Simulation summary

1. PdAs2 (Pnnm), wavelength: 633, thickness: 10: r²SCAN CIELAB chroma 3, solar absorption efficiency of a flat surface 44 %, light transmittance τ$_{v}$ for a 10-nm-thick layer 17 %, hyperbolic bandwidth 0.00 eV
2. MgOsSi (P4/nmm), wavelength: 633, thickness: 10: r²SCAN CIELAB chroma 12, solar absorption efficiency of a flat surface 48 %, light transmittance τ$_{v}$ for a 10-nm-thick layer 33 %, hyperbolic bandwidth 0.23 eV